Computed values

[r2SCAN meta-GGA] diamond (C), F_C defect, charge state q = 0, spin S = 1/2: nearest-neighbor F–C distance = 1.36 Å, k_stretch(F–C) for the nearest C = 22.8 eV/Å², distance between F and its 2nd closest neighboring C atom = 1.99 Å, bond-stretching force constant between fluorine and its 2nd closest carbon atom = 6.4 eV/Å², F–C distance (3rd to 4th nearest C atoms) = 2.01 Å, F–C stretching force constant for the 3rd to 4th nearest C atoms = 7.0 eV/Å²